α-cristobalite SiO₂ (101) with silanol number αOH = 4.9 nm⁻² (single silanols), O atom (in C9H23Al2O2; bonded to C and 2 Al; one of 2 alike) of the adsorbed product of the step O-SiMe3* + [AlMe2(OiPr)]2 → O-Al2Me3(OiPr)2* + SiMe4 (earlier: SiMe3(NMe2) binds at O-H and loses NMe2 as HNMe2), adsorbate coverage of 0.61 per nm² by r2SCAN+rVV10 (remark: the product may have lower forms) -> bond length O-C 1.45 Å, shortest bond length O-Al 1.82 Å, longest bond length O-Al 1.86 Å, height above the adsorbate-free surface's top heavy atom 2.1 Å
OH-terminated m-HfO₂(-111) (terminal OH: 2.3 nm⁻², bridging OH: 2.3 nm⁻²), O atom (in C9H21HfO3; bonded to C and Hf, and to Hf of the surface; one of 2 alike) of the adsorbed product of the step O-H* + Hf(OiPr)4 → O-Hf(OiPr)3* + iPrOH, adsorbate coverage of 0.76 per nm² by r2SCAN+rVV10 (remark: the product may have lower forms) -> bond length O-C 1.45 Å, bond length O-Hf 2.05 Å, bond length O-Hf (to the surface) 2.25 Å, height above the adsorbate-free surface's top heavy atom 0.4 Å
H-terminated Si(100)-(2×1) (one H per dimer atom), O atom (in C2H5O; bonded to C, and to Si of the surface) of reacted MeCHO (turned into C2H5O (with H from the slab, on Si)), adsorbate coverage of 0.85 per nm² by r2SCAN+rVV10 (remark: other products may be lower) -> bond length O-C 1.43 Å, bond length O-Si (to the surface) 1.65 Å, height above the adsorbate-free surface's top heavy atom 1.6 Å
O-covered Mo(110) (0.50 ML, threefold sites, 2×1), O atom (in C8H8O2Ru; bonded to C, and to 2 Mo of the surface) of reacted tricarbonyl(1,3-cyclohexadiene)ruthenium (split into C8H8O2Ru (on Mo and O) and CO (on Mo)), adsorbate coverage of 0.89 per nm² by r2SCAN+rVV10 (remark: other products may be lower) -> bond length O-C 1.25 Å, shortest bond length O-Mo (to the surface) 2.35 Å, longest bond length O-Mo (to the surface) 2.36 Å, height above the adsorbate-free surface's top heavy atom 0.9 Å